Calculated properties

TiCrC2(11-20) in R-3m, No. 166 (8.8 Å film) was studied in PBE (remark: doubtful), where its vacuum work function equals 4.23 eV. Within PBEsol, the (110) surface of MnFe2Ni3 in Pmmm (4.0 Å film) is found to have a vacuum work function of 4.77 eV. Within LDA, the (001) surface of CoNiSi4 in C2/m (12.9 Å film) is found to have a vacuum work function of 5.15 eV. Within PBEsol, Co2Cu3(001) in Immm, No. 71 (6.1 Å film) is found to have a vacuum work function of 4.87 eV. The (110) surface of Y2PtZn in P4/mmm (12.6 Å film) was studied in PBE, where its vacuum work function equals 3.41 eV. A 2D sheet of CuNi2I6 in C2/m, No. 12 (2 layers) was studied in PBE+D3(BJ) (remark: not the ground state), where its vacuum work function equals 5.25 eV. Within PBE, the (110) surface of CsCl-type RuSi in Pm-3m (6.2 Å film) is found to have a vacuum work function of 4.85 eV. Within PBE, a 2D sheet of MoOS in P4/nmm, No. 129 (2 layers) is found to have a vacuum work function of 5.14 eV. Within PBEsol, ordered Ta0.5Nb0.5N(11-20) in P-6m2, No. 187 (8.9 Å film) is found to have a vacuum work function of 3.78 eV. AuCu3-type ScIn3(111) in Pm-3m, No. 221 (7.7 Å film) was studied in PBEsol, where its vacuum work function equals 4.08 eV. Within PBE, ordered Ga0.5In0.5N(11-20) in R-3m, No. 166 (6.3 Å film) is found to have a vacuum work function of 4.66 eV. A thin (100)-oriented layer of PdAg3 (about 10 Å thick, with Cd for the outermost Pd) was studied in PBEsol, where its vacuum work function equals 4.28 eV. Li2TaSbN4(010) in C2/m, No. 12 (7.7 Å film) was studied in LDA, where its vacuum work function equals 5.21 eV. Within PBEsol, BeTiB(11-20) in P-6m2, No. 187 (4.9 Å film) is found to have a vacuum work function of 4.35 eV. Ru2FeSn(110) in Fm-3m, No. 225 (8.7 Å film) was studied in WC, where its vacuum work function equals 4.67 eV. Within PBE+rVV10L, a 2D sheet of tetragonal iron(II) sulfide (1 layer) is found to have a vacuum work function of 4.89 eV.